Ga4S4TeSe (space group No. 44) was studied in PET-OMat-S (machine-learned potential), where its E_mix (ref. Ga2S2Te and Ga2S2Se, both I41md) equals 0.338 meV atom⁻¹.